Calculated properties

gallium-doped Ge–37% Si alloy grown at 800 °C with a dopant concentration of 10^19.95 cm⁻³ by VASP (PBEsol with hybrid band edges) => log₁₀ of the valence-band hole concentration in cm⁻³ 19.95, solid solubility as log10(atoms/cm³) 20.25, supersaturation expressed as a chemical potential difference -0.153 eV